Task: estimate the HSE06 result for the (100) surface of Sc<sub>3</sub>AuO<sub>6</sub> (P-1, no. 2) (film 12.7 angstroms in thickness).
Answer: E<sub>vac</sub> − E<sub>VBM</sub> 6.61 eV

Task: estimate the PBEsol result for a neutral Pt vacancy in a sheet of MnPt3O8 (36-atom cell) (remark: not the ground state).
Answer: E<sub>vac</sub> − E<sub>VBM</sub> 7.19 eV

Q: What does PBEsol+D3(BJ) give for the (100) surface of NaAsS<sub>2</sub> (C2/c, no. 15) (film 13.2 angstroms in thickness)?
A: The E<sub>vac</sub> − E<sub>VBM</sub> is 5.03 eV.

Q: What does r²SCAN+D4 give for the (101) surface of BeCu<sub>2</sub>I<sub>4</sub> (I-42m, no. 121) (film 15.8 angstroms in thickness)?
A: The E<sub>vac</sub> − E<sub>VBM</sub> is 5.40 eV.

Task: estimate the r2SCAN result for the (010) surface of Na2PtS2 (Immm) (13.2 Å film).
Answer: E<sub>vac</sub> − E<sub>VBM</sub> 4.90 eV

Task: estimate the LDA result for the (11-20) surface of CaZnSi (P6<sub>3</sub>/mmc, no. 194) (film 8.4 angstroms in thickness).
Answer: E<sub>vac</sub> − E<sub>VBM</sub> 3.37 eV

Task: estimate the HSE06 result for the (11-20) surface of BeZnTe2 (P3m1) (8.2 Å film).
Answer: E<sub>vac</sub> − E<sub>VBM</sub> 5.90 eV

Task: estimate the HSE06 result for the (10-10) surface of NaTl<sub>2</sub>CrCl<sub>6</sub> (P-3m1, no. 164) (film 11.9 angstroms in thickness).
Answer: E<sub>vac</sub> − E<sub>VBM</sub> 7.43 eV

Q: What does HISS give for the (110) surface of HgZn<sub>2</sub>S<sub>3</sub> (P2<sub>1</sub>, no. 4) (film 3.8 angstroms in thickness)?
A: The E<sub>vac</sub> − E<sub>VBM</sub> is 6.90 eV.

Q: What does HSE06 give for the (100) surface of RaAgSF (P4/nmm, no. 129) (film 8.6 angstroms in thickness)?
A: The E<sub>vac</sub> − E<sub>VBM</sub> is 4.61 eV.

Q: What does PBEsol give for the (110) surface of SnPo (F-43m, no. 216) (film 10.2 angstroms in thickness)?
A: The E<sub>vac</sub> − E<sub>VBM</sub> is 4.84 eV.

Q: What does PBEsol give for the (11-20) surface of CsCaInBr<sub>6</sub> (P312, no. 149) (film 14.4 angstroms in thickness)?
A: The E<sub>vac</sub> − E<sub>VBM</sub> is 6.67 eV.

Q: What does HSE06 give for the (010) surface of In<sub>5</sub>PAsSb<sub>3</sub> (Imm2, no. 44) (film 6.7 angstroms in thickness)?
A: The E<sub>vac</sub> − E<sub>VBM</sub> is 4.91 eV.

Q: What does r2SCAN give for the (100) surface of Zr<sub>2</sub>TiO<sub>6</sub> (P4<sub>2</sub>/mnm, no. 136) (film 9.5 angstroms in thickness)?
A: The E<sub>vac</sub> − E<sub>VBM</sub> is 7.82 eV.

Task: estimate the r²SCAN+SOC result for the (11-20) surface of RaCd<sub>2</sub>P<sub>2</sub> (P-3m1, no. 164) (film 11.0 angstroms in thickness).
Answer: E<sub>vac</sub> − E<sub>VBM</sub> 3.88 eV

Task: estimate the PBEsol result for the (100) surface of ordered Cd<sub>0.2</sub>Zn<sub>0.8</sub>O (I-4, no. 82) (film 14.7 angstroms in thickness).
Answer: E<sub>vac</sub> − E<sub>VBM</sub> 5.93 eV

Task: estimate the r2SCAN result for the (010) surface of KTlCu2Cl4 (I222) (11.0 Å film).
Answer: E<sub>vac</sub> − E<sub>VBM</sub> 5.90 eV

Task: estimate the HISS+SOC result for the (101) surface of ScTe<sub>4</sub> (P4/mcc, no. 124) (film 9.7 angstroms in thickness).
Answer: E<sub>vac</sub> − E<sub>VBM</sub> 5.54 eV

Q: What does r2SCAN give for the (010) surface of ordered AlP<sub>0.5</sub>Sb<sub>0.5</sub> (Pmc2<sub>1</sub>, no. 26) (film 14.2 angstroms in thickness)?
A: The E<sub>vac</sub> − E<sub>VBM</sub> is 4.83 eV.

Task: estimate the r²SCAN+D3(BJ)-ATM result for a sheet of GeRhTe<sub>3</sub>.
Answer: E<sub>vac</sub> − E<sub>VBM</sub> 5.12 eV

Task: estimate the rVV10 result for a sheet of BiSb<sub>2</sub>GaTe<sub>6</sub> (P1, no. 1) (2 ML).
Answer: E<sub>vac</sub> − E<sub>VBM</sub> 5.16 eV

Q: What does PBEsol give for the (100) surface of MgTiO3 (P-1) (5.0 Å film)?
A: The E<sub>vac</sub> − E<sub>VBM</sub> is 5.85 eV.

Task: estimate the r²SCAN+rVV10 result for the (100) surface of SrCaCr2O8 (I-4m2) (11.1 Å film).
Answer: E<sub>vac</sub> − E<sub>VBM</sub> 7.54 eV

Q: What does r2SCAN give for the (11-20) surface of MgCuAs (P63mc) (4.1 Å film)?
A: The E<sub>vac</sub> − E<sub>VBM</sub> is 4.21 eV.

Task: estimate the HSE06 result for the (010) surface of Ga3Al2N2P3 (Cm) (7.1 Å film).
Answer: E<sub>vac</sub> − E<sub>VBM</sub> 5.98 eV

Q: What does HSE06 give for the (11-20) surface of CdAlSbS (R3m, no. 160) (film 10.6 angstroms in thickness)?
A: The E<sub>vac</sub> − E<sub>VBM</sub> is 5.55 eV.

Task: estimate the HSEsol+SOC result for a sheet of TiSn<sub>3</sub>S<sub>3</sub>Se<sub>5</sub> (Pm, no. 6) (2 ML) (remark: doubtful).
Answer: E<sub>vac</sub> − E<sub>VBM</sub> 6.51 eV

Task: estimate the PBEsol result for the (110) surface of CaGaI<sub>3</sub> (C2/m, no. 12) (film 12.9 angstroms in thickness).
Answer: E<sub>vac</sub> − E<sub>VBM</sub> 5.82 eV

Task: estimate the PBEsol result for a (001) film of titanium dioxide (around 7 angstroms thick, outermost titanium swapped out for tantalum).
Answer: E<sub>vac</sub> − E<sub>VBM</sub> 3.67 eV

Q: What does PBEsol give for a sheet of InTaOBr4 (C2) (1 layer)?
A: The E<sub>vac</sub> − E<sub>VBM</sub> is 6.28 eV.

Task: estimate the LDA result for a sheet of Pt<sub>3</sub>SeS<sub>5</sub> (Cm, no. 8) (2 ML) (remark: doubtful).
Answer: E<sub>vac</sub> − E<sub>VBM</sub> 5.61 eV

Q: What does HSE06 give for the (010) surface of InAlBSb3 (Imm2) (8.3 Å film)?
A: The E<sub>vac</sub> − E<sub>VBM</sub> is 4.52 eV.